DFT results

## CF adsorption complex on OH-covered amorphous SiO2, with 4.1 OH groups/nm², coverage 0.69 per nm², reacted: split into CO (with O from the surface, on Si) and F (on Si), 1 C-F bond opened
rev-vdW-DF2//r2SCAN+rVV10 results
remark: the same calculation in r2SCAN+rVV10 missed its lab check; one small patch, and a learned potential made the glass; the surface is metastable, as it has a lower form; other products may be lower
ΔE_ads, reactive, from the gas phase (exothermic < 0): -2.44 eV